dissociative electron attachment to gas-phase RuOI2 yielding RuOI⁻ + I by ωB97M-V//ωB97X-D3(BJ) (remark: not checked against measurements; unsure, as CCSD(T) disagrees; a ground state's spin is unsure) => thermochemical threshold energy at 0 K -0.41 eV
W(CH3C(CH2)(CH3)N) on the W(110) surface by rev-vdW-DF2 => shortest bond from adsorbate W to surface W 2.49 Å, shortest bond from adsorbate N to surface W 2.08 Å, W-C bond length within the adsorbate 2.15 Å, longest C-C bond length within the adsorbate 1.54 Å, C-N bond length within the adsorbate 1.51 Å
bare molybdenum(110) versus amorphous SiO2, OH coverage 4.1 nm⁻², initial uptake of MoOF4 after the inhibitor bis(dimethylamino)dimethylsilane (100 Pa; a full layer wherever it stays), 10 Pa precursor partial pressure by transition-state theory on optB88-vdW//r²SCAN+rVV10 (no better than guessing on published processes) (remark: r2SCAN+rVV10 missed its lab check on sticking probabilities; first steps on ideal surfaces, not a film's selectivity; one patch of a glass that a learned potential made; the slab has a lower form; this approach missed its lab check on selectivity; uptake on Mo(110) is rough) => log10 of the uptake rate on Mo(110) over that on SiO2 (250 °C) 6.6
O(2×2)/Ru(0001) surface with hcp-site O at 1/4 ML coverage, O atom (in ClMoO2; bonded to Mo, and to Ru of the surface) of the adsorbed product of the step MoO2Cl2 → MoO2Cl* + Cl*, surface coverage 0.99 nm⁻² by r²SCAN ΔSCF on r²SCAN+rVV10 geometries (remark: its lab check passed, but had no case like this; the product may have lower forms) => core-level O 1s binding energy (from the Fermi level, calibrated to one measured line) 530.13 eV
removal of one chlorine atom from an isolated MoCl(CO)4 molecule to leave Mo(CO)4 by ωB97M-V//ωB97X-D3(BJ) (remark: not checked against measurements) => bond dissociation energy at 0 K 3.27 eV
fluorinated bixbyite In2O3(111), F areal density 3.4 × 10¹⁴ cm⁻², reaction In(acac)* + F* + Sn(acac)2(g) → In(acac)2* + SnF(acac)(g) at a top In atom (originally bonded to 3 O and 3 F), surface unit cell of 1.78 nm² by rev-vdW-DF2//r²SCAN+rVV10 (remark: not checked against measurements; a state may be metastable) => reaction energy of the ligand's uptake 0.16 eV
non-crystalline In–Ga–Zn oxide with [In]:[Ga]:[Zn] = 2:1:1, O atom (of a hydroxyl; neighbours Zn at 2.04 Å (which has 4 O), In at 2.14 Å (6 O), Ga at 2.18 Å (5 O); H at 1.022 Å; 1.02 Å from the defect) at interstitial H (charge +1; as a hydroxyl; nearest metals Zn at 2.4 Å, Ga at 2.5 Å, In at 2.6 Å, In at 2.7 Å and In at 2.7 Å) by DFT (r2SCAN) (remark: such values missed their lab check; a learned potential made the glass) => quadrupole coupling C_Q of ¹⁷O -2.90 MHz, field-gradient asymmetry η 0.32
amorphous Si3N4 network, reaction Si-N + H2S → Si-SH + H-N of one molecule with one Si-N bond, scission of a representative 1.65 Å bond, with 4 N around the attacked silicon and 2 Si subtending 129° at the leaving nitrogen by r²SCAN on r²SCAN+rVV10 geometries (remark: the same calculation in r2SCAN+rVV10 missed its lab check on reaction energies; a learned potential made the glass; other bonds change too; the attacked bond doesn't fully break) => reaction energy (from the free gas and the empty glass, negative if favourable) 2.78 eV